Calculated properties

formula & space group & case & method & remark & result \\
\hline
Cu2CdGeS2Te2 & Fmm2 & neutral point defect S_{i}, 32-atom supercell & PBEsol & - & calculated highest occupied to lowest unoccupied eigenvalue gap 0.110 eV \\
LaBiO3 & P21/c & neutral point defect V_{La}, 40-atom supercell & DD-PBE0 & doubtful & calculated largest energy gap near the Fermi level 1.325 eV \\
Cd8Mg2SeSTe8 & P1 & - & HSE06 & - & ΔE_f -0.7 eV/atom \\
RuRh3Co2 & P3m1 & (11-20) slab, 4.0 Å slab & r²SCAN & - & density of states N(E) averaged over approximately E_F ± 0.2 eV 1.036 states/eV per atom; degree of spin polarisation around E_F -20.55 %; highest spin magnetic moment among all atomic sites 2.222 μ_B \\
NiBi2PtO6 & R3 & - & PBEsol+U & - & highest spin magnetic moment among all atomic sites 1.720 μ_B \\
In4Se3S & Pmm2 & neutral point defect Li_{i}, 32-atom simulation cell, with respect to the elemental phases & r2SCAN+D3(BJ) & doubtful & formation enthalpy -0.7 eV \\
Ga2S2Te & R-3m & - & LDA & - & bulk modulus B 48 GPa \\
PdNiGe & P4/nmm & As substituting for Ge, 1 in 8 & HSE06 & - & density of states N(E) averaged over approximately E_F ± 0.4 eV 0.227 states/eV per atom \\
ZrTaIr6 & P4/mmm & neutral Ta vacancy, 32-atom cell, from the pure elements & r²SCAN & - & formation enthalpy 6.0 eV \\
Ni2Pd2Au3In2 & Cm & - & PBEsol & - & mean atomic volume 16 Å³ per atom \\
Ge7Si & P21/m & point defect P_{Si}, substituted fraction x = 1/6 & r²SCAN & - & lattice parameter a 9.462 Å; b-axis length 4.010 Å; c lattice constant 9.453 Å; mean dopant–neighbour distance over the 4 closest atoms 2.397 Å; lattice volume change on a per-atom basis -0.062 % \\
Ag2NiGaF8 & Cmmm & (010) slab, 7.4 Å slab & PBEsol & - & net magnetization 0.1 μ_B/atom \\
Mg2MnI6 & - & neutral point defect V_{I} in a sheet, 36-atom supercell & r²SCAN & - & total magnetic moment per cell 19 μ_B; highest spin magnetic moment among all atomic sites 4.519 μ_B \\
stannite-type Cu2CdSnTe4 & - & point defect Ag_{Cu}, substituted fraction x = 1/8 & PBEsol+D3 & - & calculated largest energy gap near the Fermi level 0.364 eV; calculated highest occupied to lowest unoccupied eigenvalue gap 0.000 eV \\
CrCo2Ge & Fm-3m & (110) slab, 8.0 Å slab & HSE06 & - & density of states N(E) averaged over approximately E_F ± 0.2 eV 0.174 states/eV per atom; degree of spin polarisation around E_F 79.59 %; highest spin magnetic moment among all atomic sites 3.333 μ_B \\
MnBiO4 & Cmmm & (010) slab, 6.7 Å slab & PBEsol & - & net magnetization 0.4 μ_B/atom \\
orthorhombic SiS2 & - & point defect C_{S}, substituted fraction x = 1/24 & r2SCAN+D3(BJ) & - & ΔE_sub 5.0 eV \\
NiAs-type AlAs & P63/mmc & - & r2SCAN+D3(BJ) & - & density of states N(E) averaged over approximately E_F ± 0.4 eV 0.180 states/eV per atom \\
Pd2CuIn & P3m1 & (11-20) surface, 4.4 Å film & HISS & doubtful: it includes the strain energy of another functional's geometry & specific surface energy 1.0 J m-2 \\
TiTaSn4 & I4/mcm & - & WC & - & density of states N(E) averaged over approximately E_F ± 0.4 eV 0.661 states/eV per atom \\
MgPd5Zn2 & I4/mmm & (100) slab, 10.2 Å slab & r2SCAN+D3(BJ)+SOC & doubtful: it includes the strain energy of another functional's geometry & specific surface energy 1.9 J m-2 \\
Co2Ni & - & slab model of the (001) surface, thickness ≈ 10 Å, indexed as {100} in the underlying cubic cell, Rh substituted for the outermost Co & PBEsol & doubtful & density of states N(E) averaged over approximately E_F ± 0.2 eV 1.180 states/eV per atom; degree of spin polarisation around E_F -58.31 % \\
Co2AlGe & P4/mmm & neutral point defect Al_{Co}, 32-atom simulation cell, with respect to the elemental phases & r²SCAN & - & formation enthalpy 1.8 eV \\
ScZnIn & P-62m & - & LDA & - & density of states N(E) averaged over approximately E_F ± 0.2 eV 0.741 states/eV per atom \\